Simulation summary

Within r²SCAN+rVV10, a Cl atom (bonded to 2 Al of the surface; one of 2 alike) of the adsorbed product of the step WCl4* → WCl3* + Cl* (earlier: WCl5 dissociates at its bond to Cl) on bare Al(111) (coverage 0.91 per nm²) (remark: the product may have lower forms) is found to have a shortest bond length Cl-Al (to the surface) of 2.28 Å, a longest bond length Cl-Al (to the surface) of 2.49 Å and a height above the adsorbate-free surface's top heavy atom of 2.8 Å.